Simulation summary

| formula | symmetry | case | theory | remark | result |
|---|---|---|---|---|---|
| Bi₃SbS₄Br₄ | No. 1 | +2.4% biaxial strain in the (100) plane, other dimensions held | SevenNet-0+D3(BJ) (machine-learned potential) | without LO-TO splitting | highest zone-center phonon frequency 292 cm⁻¹ |
| Sn₃SiS₄Te₄ | No. 1 | - | r2SCAN+D3(BJ) | - | volume 32.4 Å³ per atom |